Computed values

B2GP-PLYP-D3(BJ)//ωB97X-D3(BJ) predicts that the ScO + OH dissociation channel of the isolated ScO(OH) molecule (remark: not checked against measurements) has a bond dissociation energy at 0 K of 4.67 eV. HSE06 hybrid DFT gives As replacing P in InP an only stable charge of 0.00 e. DFT (PBEsol) predicts that (La, Nb) co-doped monoclinic ZrO2 (P21/c) with 3.12% La and 3.12% Nb on the cation sites (unstressed, disorder represented by a single Zr30LaNbO64 quasirandom cell) (remark: not checked against measurements) has a mean optical permittivity of 5.36. LDA on r²SCAN+rVV10 geometries gives V_O point defect at the 180° DW on (110) in o-Hf0.5Zr0.5O2 (Pca2_1) (with the tetragonal pattern reversed and the polar layers in register, cations ordered in planes that alternate along c, charge 0, defect at (0.25, 0.25, 0.25) of the non-polar parent's cell, 4-fold O site, one defect per 74 Å² of wall) (remark: not checked against measurements) a binding energy to the wall (positive if they attract) of 0.053 eV and a size of its energy difference between the two domains of 0.037 eV. ωB97M-V/SMD//B3LYP-D4 predicts that the oxidation of the silicon–hydrogen bond of Si(OH)2F-H with H2O2 in aqueous medium (stepwise oxidative pathway, 1 M etchant, 3 added explicit waters) (remark: this method missed its lab check) has a Gibbs energy of the reactant complex relative to the separated reactants (25 °C) of 17.9 kJ/mol, a Gibbs energy of the first transition state relative to the separated reactants (Si-O forms and 2 H transfers, 25 °C) of 68.0 kJ/mol, a Gibbs energy of the intermediate relative to the separated reactants (adduct, 25 °C) of 53.9 kJ/mol, a Gibbs energy of the second transition state relative to the separated reactants (H-O forms, Si-H breaks, O-O breaks and 2 H transfers, 25 °C) of 103.5 kJ/mol and a Gibbs energy of the product complex relative to the separated reactants (25 °C) of -433.7 kJ/mol. transition-state theory on optB88-vdW//r²SCAN+rVV10 gives tetrakis(dimethylamido)hafnium adsorbed on a full inhibitor layer of diethyl sulfide (bound by Et2S → C2H5S* + C2H5*; 2.5 per nm²), less one molecule per cell, on bare Ru(0001) (1.57 nm² cell) (remark: not checked against measurements; with estimated vibrations) a Arrhenius activation energy of molecular desorption (250 °C) of 1.25 eV, a log10 of the rate constant of molecular desorption in s⁻¹ (150 °C) of 4.2, a log10 of the rate constant of molecular desorption in s⁻¹ (250 °C) of 7.1 and a log10 of the rate constant of molecular desorption in s⁻¹ (350 °C) of 9.0. HSE06 on r²SCAN geometries predicts that an O atom (bonded to 2 In and 2 Zn at 1.91 to 2.17 Å) in amorphous oxide of In and Zn in the atomic ratio 2:1 (pristine, quenched model 1) (remark: such values missed their lab check; a learned potential made the glass) has a quadrupole coupling C_Q of ¹⁷O of -1.51 MHz. r²SCAN ΔSCF on r²SCAN+rVV10 geometries predicts that an F atom (in F5Mo; bonded to Mo, and to 2 Hf of the surface) of the adsorbed product of the step MoF6 → MoF5* + F* on bare, unpassivated (-111) surface of the monoclinic polymorph of HfO2 (0.76 nm⁻² coverage) (remark: its lab check passed, but had no case like this; the product may have lower forms) has a core-level F 1s binding energy (from the vacuum level of the adsorbate-free surface, calibrated to one measured line) of 690.20 eV. transition-state theory on ωB97M-V//PBE0-D3(BJ) gives the gas-phase reaction ZnH(NMe2) → Zn + HNMe2 (remark: not checked against measurements; spin-contaminated) a log10 of the high-pressure rate constant in s⁻¹ (200 °C) of -14.7, a log10 of the high-pressure rate constant in s⁻¹ (300 °C) of -9.7 and a log10 of the high-pressure rate constant in s⁻¹ (400 °C) of -6.3. transition-state theory on r²SCAN+rVV10 predicts that an As adatom on bare InAs(110) (remark: this method missed its lab check on barriers; a lower route may have been missed) has a rate per path of hopping in the second easiest direction (25 °C) of 1e-05 s⁻¹, a rate per path of hopping in the second easiest direction (100 °C) of 0.036 s⁻¹, a rate per path of hopping in the second easiest direction (250 °C) of 390 s⁻¹ and a rate per path of hopping in the second easiest direction (400 °C) of 68000 s⁻¹. r²SCAN+rVV10 gives the reaction Ge2H6 → GeH3* + GeH3* (opening one of the surface's Si-O bonds) on dried amorphous SiO2, with strained, exposed Si and 1.4 free OH per nm² (1.45 nm² cell) (remark: one patch of a glass that a learned potential made; the slab has a lower form) a Ge-O distance at the transition state (a bond that the reaction forms) of 2.49 Å, a Ge-Si distance at the transition state (a bond that the reaction forms) of 2.55 Å, a Ge-Ge distance at the transition state (a bond that the reaction breaks) of 2.81 Å, a O-Si distance at the transition state (a bond that the reaction breaks) of 1.77 Å and a lower bound on the transition state's imaginary frequency of 146 cm-1. r2SCAN meta-GGA predicts that O-vacancy defect near the interface between SiO2 and Si(110) (interface 2, depth 0.9 Å into a-SiO2, 2 silicon neighbors) (remark: one site in one model; shallow levels aren't counted) has a stable charge across the gap of Si of 0.00 e. ωB97X-D3(BJ) predicts that gaseous Ge(OEt)4⁺ (doublet, cation of: tetraethoxygermane) has a Hirshfeld charge on the Ge atom of 0.67 e, a least positive Hirshfeld charge on one ethoxo ligand of -0.04 e, a most positive Hirshfeld charge on one ethoxo ligand of 0.42 e, a Hirshfeld spin population on the Ge atom of 0.01, a lowest Hirshfeld spin population on one ethoxo ligand of 0.02 and a highest Hirshfeld spin population on one ethoxo ligand of 0.96. HSE06-D3(BJ) on r²SCAN+rVV10 geometries gives one H atom on free-standing monolayer h-BN with a four-atom hole (one N and its three neighbours) whose 6 rim atoms are replaced by O (remark: barely checked against measurements) a binding energy (at its deepest site, against the free atom, positive if bound) of 0.03 eV, an energy relative to ½ H2 (at its deepest site) of 2.23 eV and an energy relative to an adatom on the pristine sheet (at its deepest site) of 0.00 eV. DFT-LDA gives wurtzite AlN with B on 4.17% of the cation sites ((0001) film at -2% biaxial strain, one quasi-random Al46B2N48 cell) (remark: the same calculation in HSE06 missed its lab check) a calculated band gap (counting any defect levels) of 4.76 eV. PBEsol on r²SCAN geometries gives Sn replacing Ru in AlRu [#221] (Δμ_i ≤ 0 and vacancy E_f ≥ 0 as the only bounds on the rich limits, no limits from other compounds) (remark: not checked against measurements; may not be converged with the cell's size) a solution energy (Ru-rich, Sn from bulk Sn) of 1.15 eV and a solution energy (Al-rich, Sn from bulk Sn) of -0.10 eV. LAK ΔSCF on r²SCAN geometries predicts that an In atom (neighbours O at 2.08, 2.16, 2.21, 2.21, 2.23 and 2.27 Å; nearest metal In at 3.23 Å) in glassy In2O3 (pristine, quenched model 2) (remark: not checked against measurements; a learned potential made the glass) has a core-level In 3d binding-energy shift (relative to its element's mean in the defect-free film) of -0.07 eV. HSE06 hybrid DFT predicts that Lu2Pd2Pb [P4/mbm] (r2SCAN structure) has a ballistic conductance per area (across the (001) plane) of 0.540 ×10¹⁵ S/m², a ballistic conductance per area (across the (100) plane) of 0.400 ×10¹⁵ S/m², a ballistic conductance per area (across the (110) plane) of 0.389 ×10¹⁵ S/m², a ballistic conductance per area (across the (101) plane) of 0.568 ×10¹⁵ S/m² and a ballistic conductance per area (across the (111) plane) of 0.566 ×10¹⁵ S/m². rev-vdW-DF2 gives adsorbed O2 on Rh(111) with preadsorbed O at 11.9 atoms/nm² (surface cell area 1.01 nm²) (remark: this method missed its lab check on clean surfaces; an adsorbed state may be short-lived) a change in adsorption energy from the clean surface (positive if weaker) of 1.37 eV. r²SCAN+rVV10 on rescaled rev-vdW-DF2 geometries gives O out-diffusion at the Ta(110) surface (initial state: most stable subsurface site down to 2.15 Å, final state: most stable surface site, 1.6 O atoms nm⁻²) an overall barrier (without zero-point energy) of 0.23 eV. rev-vdW-DF2//r²SCAN+rVV10 gives COS adsorbed on silicon (100)-(2×1) terminated with one H per dimer atom (coverage 0.85 per nm², reacted: its S on 1 Si, its C on 1 Si, inserted into a surface bond, and in the surface 1 Si-Si bond opened) (remark: not checked against measurements; other products may be lower) a reactive adsorption energy from the gas (negative if exothermic) of -0.31 eV. ωB97M-V//ωB97X-D3(BJ) predicts that the gas-phase reaction MoH2Cp2 + cyclo[OSiH2OSiH2] → MoH(OSiH2OSiH3)Cp2 (second reactant: a molecular model of a siloxane ring of two Si; surface modeled: silica) has a Eckart tunneling factor at the highest transition state (100 °C) of 1.1, a Eckart tunneling factor at the highest transition state (200 °C) of 1, a Eckart tunneling factor at the highest transition state (300 °C) of 1 and a Eckart tunneling factor at the highest transition state (400 °C) of 1. rev-vdW-DF2 gives SiH2SiH2 on Si-terminated NiSi2(111) a shortest bond from adsorbate Si to surface Si of 2.36 Å, a Si-H bond length within the adsorbate of 1.50 Å and a Si-Si bond length within the adsorbate of 2.38 Å. HSE06 ΔSCF on r²SCAN geometries gives As replacing Al in alpha-Al2O3 (charge -2, atom: O with 3 Al at 1.82 to 1.91 Å and 1 As at 2.00 Å, 2.0 Å from the defect) (remark: such values missed their lab check) a core-level O 1s binding-energy shift (relative to the perfect crystal) of -1.32 eV. LAK ΔSCF on r²SCAN geometries gives an O atom (neighbours Zn at 1.94 Å (which has 4 O), In at 2.05 Å (4 O), In at 2.14 Å (5 O); 2.69 Å from the defect) at an O vacancy holding one H (charge +1; as H on metal; the missing O was bonded to 3 In; nearest metals In at 2.0 Å, In at 2.2 Å, In at 2.3 Å, Ga at 3.2 Å and Zn at 3.6 Å) in amorphous InGaZnO4 of low density (4.75 g/cm³) (remark: not checked against measurements; a learned potential made the glass; without the cell's charged background, about 0.2 eV higher per unit of positive charge) a core-level O 1s binding-energy shift (relative to its element's mean in the defect-free film) of -0.05 eV. LAK on r²SCAN geometries predicts that an O atom (bonded to 3 Ga; 3.12 Å from the defect) at an O vacancy holding one H (charge -1; as H on metal; the missing O was bonded to 3 Ga; nearest metals Ga at 1.4 Å, Zn at 2.0 Å, Ga at 2.3 Å, Zn at 3.0 Å and Ga at 3.2 Å) in amorphous In-Ga-Zn oxide (In:Ga:Zn = 1:2:1) (remark: such values missed their lab check; a learned potential made the glass; metals trap two of the electrons, and in HSE06 such forms are almost never as stable as charge +1) has a quadrupole coupling C_Q of ¹⁷O of 5.01 MHz. r2SCAN meta-GGA gives a Zn atom (bonded to 4 O; 3.17 Å from the defect) at interstitial H (charge +1; as a hydroxyl; nearest metals Zn at 2.4 Å, Zn at 2.5 Å, Zn at 2.6 Å, Zn at 2.8 Å and Zn at 2.9 Å) in amorphous indium gallium zinc oxide with an atomic ratio of In:Ga:Zn = 1:3:6 (remark: such values missed their lab check; a learned potential made the glass; includes a lasting rearrangement of the glass) a quadrupole coupling C_Q of ⁶⁷Zn of 31.7 MHz and a field-gradient asymmetry η of 0.56. harmonic transition-state theory on optB88-vdW//rev-vdW-DF2 predicts that the elementary step Al(C2H5)F* → AlF* + C2H5* on CoAl(110) with mixed Al/Co termination (remark: the same calculation in rev-vdW-DF2 missed its lab check on barriers) has a log10 of the forward rate constant in s⁻¹ (200 °C) of 8.4, a log10 of the forward rate constant in s⁻¹ (300 °C) of 9.1, a log10 of the forward rate constant in s⁻¹ (400 °C) of 9.5 and a log10 of the backward rate constant in s⁻¹ (300 °C, per site at unit coverages) of 8.5. PBE0-D3(BJ) predicts that gaseous Cr(vtms)(CO)5 (vtms: vinyltrimethylsilane) has a shortest Cr-C distance (centre to ligand) of 1.844 Å, a longest Cr-C distance (centre to ligand) of 2.333 Å, an intrinsic atomic orbital charge on the central Cr of 0.38 e and a Bader charge on the central Cr of 1.16 e. DFT (PBEsol) gives Ca-doped wurtzite ZnS with Ca on 16.7% of cation sites (unstressed, disorder represented by a single Zn40Ca8S48 quasirandom cell) (remark: not checked against measurements) a static permittivity perpendicular to c (at fixed strain) of 8.86, a static permittivity along c (at fixed strain) of 10.04, an optical permittivity perpendicular to c of 5.70 and an optical permittivity along c of 5.81. TASK on r²SCAN geometries gives InP (F-43m) with Mg replacing 1.56% of the In atoms (3.1×10²⁰ cm⁻³) (periodically repeated neutral impurity, at the pure host's r2SCAN+rVV10 lattice constants, SOC not included) (remark: not checked against measurements) a Fermi level below the valence band edge (undoped host with as many holes in jellium) of 0.116 eV. r²SCAN+rVV10 predicts that rocksalt-structured Al0.75Sc0.25N with 8.33% of its cation sites taken by Zn and 8.33% by Si (unstressed, disorder represented by a single Al28Sc12Si4Zn4N48 quasirandom cell) has a volume per cation site of 18.26 Å³.